{"formula": "LN-type ZnSnO3", "xc": "MACE-MPA-0 (machine-learned potential)", "formation energy per atom [eV/atom]": -1.7}
{"formula": "SrAlGeH", "sg": "P3m1", "xc": "SCAN", "formation energy per atom [eV/atom]": -0.6}
{"formula": "HgZnS2", "sg": "P3m1", "xc": "DFT-PBEsol", "formation energy per atom [eV/atom]": -0.5}
{"formula": "NiPd", "sg": "R-3m", "xc": "DFT (LDA)", "formation energy per atom [eV/atom]": 0.1}
{"formula": "HfZr5C3N3", "sg": "Cm", "xc": "DFT-r2SCAN", "formation energy per atom [eV/atom]": -1.6}
{"formula": "AuAg9InSn", "sg": "Pm", "xc": "DFT-r2SCAN", "remark": "doubtful: it includes the strain energy of another functional's geometry", "formation energy per atom [eV/atom]": 0.0}
{"formula": "SrZrZn6Ge3", "sg": "P-6", "xc": "DFT-PBE", "remark": "doubtful: it includes the strain energy of another functional's geometry", "formation energy per atom [eV/atom]": -0.2}
{"formula": "WVS2Te2", "sg": "P3m1", "xc": "PBE+D3(BJ)", "formation energy per atom [eV/atom]": -0.6}
{"formula": "Nb2SeS", "sg": "P-6m2", "xc": "PET-MAD-S 1.6 (machine-learned potential)", "formation energy per atom [eV/atom]": -0.9}
{"formula": "Pb2ZrTiO6", "sg": "P4/mmm", "case": "started as P4/mmm", "xc": "DFT-PBE", "formation energy per atom [eV/atom]": -2.4}
{"formula": "W2As3", "sg": "C2/m", "xc": "DFT-PBEsol", "formation energy per atom [eV/atom]": -0.1}
{"formula": "Eu2Rh3Zn2Al7", "sg": "Cmcm", "xc": "PBE+U", "formation energy per atom [eV/atom]": -0.6}
{"formula": "ZrSeTe", "sg": "R3m", "xc": "DFT-r2SCAN", "remark": "doubtful: it includes the strain energy of another functional's geometry", "formation energy per atom [eV/atom]": -1.2}
{"formula": "CdPbSe2", "sg": "P-6m2", "xc": "rVV10", "formation energy per atom [eV/atom]": -0.3}
{"formula": "Ti2NbRu3", "sg": "P4/mmm", "xc": "PET-OMAD-S (machine-learned potential)", "formation energy per atom [eV/atom]": -0.6}
{"formula": "Nb2S5", "sg": "Pbam", "xc": "DFT-r2SCAN", "formation energy per atom [eV/atom]": -0.8}
{"formula": "SnGe2N4", "sg": "Imma", "xc": "DFT-PBE", "remark": "doubtful: it includes the strain energy of another functional's geometry", "formation energy per atom [eV/atom]": 0.2}
{"formula": "Ta7Co3B8", "sg": "P6/mmm", "xc": "DFT-PBE", "formation energy per atom [eV/atom]": -0.7}
{"formula": "ZnSiO3", "sg": "Cm", "experiment": "ZnSiO3 (phase not stated): formation enthalpy = -1260 kJ/mol (298 K)", "xc": "MACE-MPA-0 (machine-learned potential)", "remark": "doubtful: it relaxed to a cell whose proportions differ from the given one's by over 8%", "formation energy per atom [eV/atom]": -2.1}
{"formula": "LiPdGa2", "sg": "Fm-3m", "xc": "DFT-PBEsol", "formation energy per atom [eV/atom]": -0.5}
{"formula": "Pb3O2S", "sg": "P-3m1", "xc": "DFT-PBEsol", "formation energy per atom [eV/atom]": -0.8}
{"formula": "SiGe5C2", "sg": "P3m1", "xc": "r2SCAN+rVV10", "formation energy per atom [eV/atom]": 1.0}
{"formula": "W2GeSi3", "sg": "Pm", "xc": "DFT (LDA)", "remark": "doubtful: it includes the strain energy of another functional's geometry", "formation energy per atom [eV/atom]": -0.3}
{"formula": "WC-type TaC", "sg": "P-6m2", "experiment": "TaC (Fm-3m): formation enthalpy = -143.09 kJ/mol (298 K)", "xc": "BLYP", "formation energy per atom [eV/atom]": -0.3}